First-principles data

TaSi2 (P6222), Fe on Ta's site; PBEsol on r2SCAN geometries; local magnetic moment on Fe 0 Bohr magnetons
Os (P63/mmc), Fe on Os's site; optB86b-vdW on r2SCAN geometries; local magnetic moment on Fe 0 Bohr magnetons
hafnium diboride (P6/mmm, No. 191), point defect Fe<sub>B</sub>; optB86b-vdW on r2SCAN geometries; local magnetic moment on Fe 0.37 Bohr magnetons
tungsten (Pm-3n, No. 223), vacancy-assisted Fe migration, occupying the W lattice site, associated with a missing W atom; RPBE on r2SCAN geometries; μ(Fe) at the transition state 1.76 Bohr magnetons